Calculated properties

1. SnAu2Gd2 (space group P4/mbm), (100) slab, t_film = 3.9 Å: PBEsol mean distance to the nearest neighbour 2.960 Å, distance between the film's outermost nuclei 2.641 Å, shortest distance between two atoms 2.919 Å
2. YMoN3 (space group Ama2), (100) surface, 5.6 Å film: HSE06 mean distance to the nearest neighbour 1.917 Å, distance between the film's outermost nuclei 3.981 Å, shortest distance between two atoms 1.714 Å
3. Zn2Cd2S3Te (space group R3m), (11-20) slab, t_film = 4.0 Å: r²SCAN mean distance to the nearest neighbour 2.371 Å, distance between the film's outermost nuclei 3.355 Å, shortest distance between two atoms 2.244 Å
4. BiInO2 (space group P63/mmc), (10-10) slab, t_film = 5.8 Å: r²SCAN mean distance to the nearest neighbour 2.185 Å, distance between the film's outermost nuclei 4.602 Å, shortest distance between two atoms 2.101 Å
5. SbSe2 (space group C2/m), nanosheet, 4 ML: HSE06+D3 mean distance to the nearest neighbour 2.498 Å, height between the outermost atoms 18.37 Å, mean spacing of the layers 5.091 Å
6. Ba2MgP2 (space group Cmc21), (100) surface, 8.9 Å film: HSE06 mean distance to the nearest neighbour 2.763 Å, distance between the film's outermost nuclei 7.074 Å, shortest distance between two atoms 2.489 Å
7. FeCo (space group Pm-3m), (110) slab, t_film = 4.0 Å: PBEsol mean distance to the nearest neighbour 2.332 Å, distance between the film's outermost nuclei 1.977 Å, shortest distance between two atoms 2.332 Å
8. neptunium triiodide (space group P63/m), (0001) slab, t_film = 9.1 Å: PBEsol (remark: not the ground state) mean distance to the nearest neighbour 3.126 Å, distance between the film's outermost nuclei 11.32 Å, shortest distance between two atoms 3.125 Å
9. Pb2MgI6 (space group C2/m), nanosheet, 3 ML: HSE06+D3 mean distance to the nearest neighbour 3.057 Å, height between the outermost atoms 18.16 Å, mean spacing of the layers 7.150 Å
10. Sc2O2ClBr (space group Pmm2), nanosheet, 1-layer: HSE06+D3 mean distance to the nearest neighbour 2.246 Å, height between the outermost atoms 5.666 Å, lattice constant a 3.503 Å, lattice constant b 3.949 Å
11. RuRh, (10-11) film, about 9 Å thick ({20-21} on the underlying hexagonal axes), with Co for the outermost Rh: PBEsol mean distance to the nearest neighbour 2.514 Å, height between the outermost atoms 8.273 Å, distance from a replaced site to the nearest atom of the rest of the film 2.468 Å
12. Pd2NpGe2 (space group I4/mmm), (100) slab, t_film = 6.2 Å: PBEsol mean distance to the nearest neighbour 2.561 Å, distance between the film's outermost nuclei 4.463 Å, shortest distance between two atoms 2.417 Å
13. Cu5Pt6Sb, slab cut parallel to the (001) plane, about 12 Å thick, orientation given in the ordered crystal's axes, with nickel in place of the outermost copper: PBEsol mean distance to the nearest neighbour 2.563 Å, height between the outermost atoms 9.735 Å, distance from a replaced site to the nearest atom of the rest of the film 2.510 Å
14. InCu8 (space group I4/mmm), (100) slab, t_film = 3.9 Å: r²SCAN mean distance to the nearest neighbour 2.445 Å, distance between the film's outermost nuclei 2.432 Å, shortest distance between two atoms 2.370 Å
15. Cs2RbMnO4 (space group Imm2), (100) surface, 12.5 Å film: HSE06 mean distance to the nearest neighbour 2.104 Å, distance between the film's outermost nuclei 11.88 Å, shortest distance between two atoms 1.647 Å
16. TaSrBa2O6 (space group C2/m), (010) slab, t_film = 6.0 Å: r²SCAN mean distance to the nearest neighbour 2.143 Å, distance between the film's outermost nuclei 4.780 Å, shortest distance between two atoms 1.889 Å
17. Co2C (space group Pnnm), (001) surface, 7.1 Å film: PBEsol mean distance to the nearest neighbour 1.852 Å, distance between the film's outermost nuclei 5.726 Å, shortest distance between two atoms 1.809 Å
18. Al2NiTa, slab cut parallel to the (110) plane, about 8 Å thick, orientation given in the ordered crystal's axes, with titanium in place of the outermost aluminum: PBEsol mean distance to the nearest neighbour 2.515 Å, height between the outermost atoms 6.346 Å, distance from a replaced site to the nearest atom of the rest of the film 2.520 Å
19. WNbTa2C4 (space group R3m), (11-20) slab, t_film = 4.7 Å: r²SCAN mean distance to the nearest neighbour 2.136 Å, distance between the film's outermost nuclei 3.184 Å, shortest distance between two atoms 2.069 Å
20. FeSc5 (space group C2/m), (110) slab, t_film = 12.2 Å: r²SCAN mean distance to the nearest neighbour 2.596 Å, distance between the film's outermost nuclei 11.51 Å, shortest distance between two atoms 2.121 Å
21. SnScO2 (space group R-3m), (11-20) slab, t_film = 6.4 Å: r²SCAN mean distance to the nearest neighbour 2.064 Å, distance between the film's outermost nuclei 5.020 Å, shortest distance between two atoms 1.972 Å
22. Ni3CoFe3 (space group R3m), (11-20) slab, t_film = 3.7 Å: PBEsol mean distance to the nearest neighbour 2.332 Å, distance between the film's outermost nuclei 2.465 Å, shortest distance between two atoms 2.187 Å
23. SnZrHf2S8 (space group C2/m), nanosheet, 1-layer: r²SCAN+D3(BJ) mean distance to the nearest neighbour 2.541 Å, height between the outermost atoms 3.051 Å, lattice constant a 3.650 Å, lattice constant b 12.70 Å
24. Zn2Pd3Nb (space group P4/mmm), (110) slab, t_film = 8.0 Å: r²SCAN mean distance to the nearest neighbour 2.627 Å, distance between the film's outermost nuclei 6.254 Å, shortest distance between two atoms 2.586 Å